NaS (disodium disulfide) [Pm-3m] by r2SCAN → density of states N(E) averaged over approximately EF ± 0.2 eV 0.852 states/eV per atom, mean Fermi velocity ⟨vF⟩ 5.264 10⁵ m/s